{"compound": "wurtzite AlN", "space_group": "P63mc", "system": "Ga on Al's site next to S on N's site, charge -1, atom: Al with 3 N at 1.85 to 1.86 Å and 1 S at 2.21 Å, 2.2 Å from the defect", "method": "r2SCAN", "ground-state q_Bader(Al) [e]": 2.39, "shift in the QTAIM atomic charge of Al from its value in the defect-free crystal [e]": -0.02}
{"compound": "amorphous HfO2 surface at a coverage of 6.7 F atoms per nm²", "system": "Al atom (bonded to 3 C, and to O of the surface) of intact adsorbed AlMe3, coverage 0.84 per nm²", "method": "r2SCAN on r2SCAN+rVV10 geometries", "remark": "one small patch, and a learned potential made the glass; the surface is metastable, as it has a lower form", "Bader atomic charge q(Al) in the electronic ground state [e]": 2.31, "Bader charge of Al with the core hole (hole charge included) [e]": 2.40, "number of electrons gained by the adsorbate on core-hole formation from Bader analysis, which overestimates the charge transfer": 0.21}